Simulation summary

| crystal | symmetry | case | functional | theoretical E<sub>g</sub> [eV] |
|---|---|---|---|---|
| CoRuAg14 | Cmmm | - | DFT (LDA) | 0.00 |
| CrRh<sub>12</sub>Zn<sub>3</sub> | P4/mmm | - | hybrid DFT (HSE06) | 0.00 |
| Cd<sub>2</sub>ZnS<sub>2</sub>Te | P3m1 | - | hybrid DFT (HSE06) | 0.54 |
| Pb<sub>3</sub>SSe<sub>2</sub> | C2/m | ordered, space group C2/m | DFT-PBEsol | 0.17 |
| La8As4Sb3P | I4/mmm | - | hybrid DFT (HSE06) | 0.00 |
| Sr<sub>2</sub>Al<sub>2</sub>Se<sub>5</sub> | Ima2 | - | DFT-PBEsol | 0.48 |
| BaCaNi<sub>2</sub>Si<sub>2</sub> | P4mm | - | DFT (r2SCAN) | 0.00 |
| AlMnSb<sub>2</sub>O<sub>8</sub> | Cmmm | - | hybrid DFT (HSE06) | 2.23 |
| HgZn3S4 | P3m1 | -1% biaxial strain in the (0001) plane | hybrid DFT (HSE06) | 1.85 |
| Ba<sub>3</sub>In<sub>2</sub>As<sub>2</sub>P<sub>2</sub> | Cm | ε<sub>biax</sub> = -1.5% in the (001) plane | SOGGA | 0.00 |
| Ge<sub>8</sub>H<sub>26</sub>Al<sub>2</sub>N<sub>4</sub> | P-1 | - | rVV10 | 3.03 |
| Mg<sub>2</sub>Pb<sub>3</sub>Se<sub>3</sub>S<sub>2</sub> | Imm2 | uniaxial strain ε = -0.75% along [100] | DFT-PBEsol | 0.62 |